DFT results

1. orthorhombic Nb$_{11}$W (space group Immm, orthorhombic), under uniaxial strain of -1.5% in the [010] direction: r²SCAN volume 18 A^3/atom
2. monoclinic ZnInGeAs$_{3}$ (space group Cm, monoclinic), (001) plane strained biaxially by +3%: r²SCAN longest In–X distance (X = first-shell neighbor) 2.677 angstrom, perpendicular strain ε$_{⊥}$ along the (001) normal -2.342 %
3. BaNbSb2 (space group R-3m): PET-OMAD-S (machine-learned potential) Hill shear modulus 22.62 GPa, E$_{Hill}$ 60.22 GPa, single-crystal elastic constant C11 84.82 GPa, single-crystal elastic constant C12 29.01 GPa, single-crystal elastic constant C13 61.04 GPa, single-crystal elastic constant C33 90.35 GPa
4. tetragonal CuNi$_{2}$VS$_{4}$ (space group P$\bar{4}$2m, tetragonal): PBEsol (remark: doubtful: the average over energy may be far from the value at the Fermi level itself, and can even change the other way) D(E) averaged from about 0.2 eV below to about 0.2 eV above E$_{F}$ 0.810 states/eV per atom